Calculated properties

Within GGA-PBEsol, Ag2ZnGeTe4 (I-4) (+1.2% shear strain between [100] and [001]) is found to have a computed band gap of 0.00 eV.
Within DD-r²SCANH+SOC, Ba3Ga3Ge2SbO14 (P321) is found to have a computed band gap of 6.57 eV.